Computed values

Crystal & Space group & System & Theory & Remark & Result & lab value \\
\hline
chromium metal & Im-3m & - & PBEsol+DMFT & - & maximum dynamically screened moment of a d shell in the paramagnetic state 0.134 μB; largest equal-time local magnetic moment of any d shell 1.930 μB; QP mass enhancement 1.239 & - \\
CaHgGe & P63/mmc & - & PET-MAD-S 1.6 (machine-learned potential) & - & elastic stiffness constant C44 25.12 GPa; max. Γ phonon freq. (computed cell) 192.5 1/cm; Hill-averaged Poisson ratio 0.258; longitudinal wave velocity of the polycrystalline aggregate 3.558 km s⁻¹; transverse elastic wave velocity in the polycrystal 2.031 km s⁻¹; θD from elastic constants 231.7 K & - \\
cubic zirconium monocarbide & - & - & GGA-PBEsol & - & Hill-averaged Poisson ratio 0.211; longitudinal wave velocity of the polycrystalline aggregate 8.299 km s⁻¹; transverse elastic wave velocity in the polycrystal 5.025 km s⁻¹; θD from elastic constants 708.3 K & Poisson's ratio = 0.2 (face-centred cubic), longitudinal speed of sound = 8.24 km/s (298 K), Debye temperature = 649 K (calorimetric, per gram-atom of alloy, low-temperature heat capacity) \\
Ti4CrWAl4 & P4/m & - & OFR2 & doubtful: it includes the strain energy of another functional's geometry & formation energy per atom -0.18 eV/atom & - \\
Pd4Si & Cmmm & - & GGA-PBEsol & doubtful: two programs disagree under PBEsol & refractive index n (λ = 193 nm) 1.309 & - \\
La2Lu2SiGeO & P4/mmm & 2 + 2 superlattice & HSE12s & - & electronic DOS in a window of about ±0.4 eV centered on the Fermi energy 0.622 states/eV per atom & - \\
CaCl2 & P42/mnm & - & HSE06@PBE & - & theoretical Eg 7.10 eV & CaCl2 (Pnnm): band gap = 10.5 eV (single crystal, XPS and quantum yield) \\
RhSn2 & Cmce & - & GGA-PBEsol & - & electronic DOS in a window of about ±0.4 eV centered on the Fermi energy 0.367 states/eV per atom & - \\
PbSeS & P2/m & 1 + 1 superlattice & HLE16 & - & median energy of optical excitations 4.466 eV & - \\
indium(III) nitride & P42/mnm & - & GW (G0W0 from HSE06) & - & reflectance at 589 nm 19.80 %; refractive index n (λ = 589 nm) 2.482; k (589 nm) 0.506; refractive index n (λ = 193 nm) 1.975; k (193 nm) 1.120 & InN (P63mc): refractive index = 2.88 (long-wavelength limit) \\
ordered ZnGa0.5Al0.5 & C2/m & - & r²SCAN & - & length of lattice vector a 9.307 angstrom; unit-cell edge length b 2.807 angstrom; c lattice constant 4.808 angstrom; ρ 6.101 g/cm^3; avg. NN distance rNN 2.766 angstrom; angle between the a and c axes of the conventional cell 99.73 degrees & - \\
MnMoIr6 & P-3m1 & 2 + 2 superlattice & PBEsol+DMFT & - & maximum dynamically screened moment of a d shell in the paramagnetic state 2.561 μB; largest equal-time local magnetic moment of any d shell 3.087 μB & - \\
YZn2Ga2 & P4/nmm & - & r²SCAN & - & electronic DOS in a window of about ±0.4 eV centered on the Fermi energy 0.236 states/eV per atom & - \\
ZnCd5Se2Te4 & P3m1 & - & GGA-PBEsol & - & theoretical Eg 0.30 eV & - \\
Pt2AgGa & P4/mmm & - & MACE-MPA-0 (machine-learned potential) & - & bulk modulus K 152 GPa & - \\
ordered LuSb0.5As0.5 & R-3m & - & revTPSS & doubtful: it includes the strain energy of another functional's geometry & formation energy per atom -1.43 eV/atom & - \\